Calculated properties

When FeGe2 (I4/mcm) is measured, a = 5.911, c = 4.951 Å (CuAl2 type). At the PBEsol level, iron digermanide (FeGe2) in I4/mcm, No. 140 shows a lattice parameter a of 5.805 Å and a c-axis lattice parameter of 4.881 Å.
At the rev-vdW-DF2 level, SnZrSSe3 in Pm, No. 6 shows a calculated lowest direct bandgap of 0.797 eV.
According to PBEsol, CuCo2Ta3 in P4/mmm, No. 123 has an electronic DOS in a window of about ±0.4 eV centered on the Fermi energy of 0.989 states/eV per atom.
According to PET-OMat-S (machine-learned potential), Hf2MoRu in P4/mmm has a lowest zone-center optical phonon frequency (negative if imaginary) of 86.88 1/cm.